zinc-blende GaAs in F-43m, Cl on As's site, net spin 0 μB at charge +2 and 1 μB at charge +1 | r²SCAN (remark: one charge is never the lowest (negative U); one charge would lose its carrier to a band; from an extrapolated curve; such barriers missed their lab check, and real ones can be far lower) | classical barrier for hole capture at charge state +1 (configuration-coordinate diagram): 0.15 eV
TiN(111)–orthorhombic Hf₀.₅Zr₀.₅O₂–TiN(111) sandwich structure with its oxygen content raised by 5.6 atoms/nm², N atom (bonded to 6 Ti at 2.13 to 2.14 Å; 3.0 Å from the defect's centre; 3.5 Å into the electrode from the electrode's outer plane that the polarization points away from) at an N vacancy (1.1 Å into the electrode from the electrode's outer plane that the polarization points towards) in a stack | PBEsol ΔSCF on r²SCAN geometries (remark: atoms' shifts narrowly missed their lab check; one small model of the interface; the oxide has a head-to-head domain wall) | Fermi-level-referenced N 1s binding energy (calibrated with one measured line): 397.34 eV | N 1s binding energy shift with respect to the average peak position within the electrode without the defect: 0.10 eV | N 1s ΔBE (initial-state part, ref. mean BE inside the electrode without the defect): 0.09 eV | N 1s CLS, final-state part (ref. electrode interior mean, no defect): 0.01 eV
α-quartz SiO₂ in P3₂21, aluminum–fluorine complex (Al_Si–Fᵢ), net spin 0 μB at charge 0 and 1 μB at charge -1 | r²SCAN (remark: the same atoms are lower as another defect; a lower electronic state was found; the carrier changes its orbital on the way; one vibration describes it poorly; such barriers missed their lab check, and real ones can be far lower) | classical barrier for hole capture at charge state -1 (configuration-coordinate diagram): 0.07 eV
MgSiO₃ (amorphous), one He atom, at one cell's bottleneck, in a ring of 2 Mg, 3 Si and 5 O atoms, centred 1.82 Å from the nearest atom of the undisturbed glass, closest contact He to Mg 1.88 Å | r²SCAN+rVV10 (remark: a learned potential made the glass) | jump length across the barrier: 6.0 Å | max net atomic shift over the hop (glass atoms only): 0.3 Å | E_m of that single hop from its higher-energy site (coarser settings): 0.10 eV | migration energy E_m for that individual jump from its deeper side, computed with coarser settings: 0.79 eV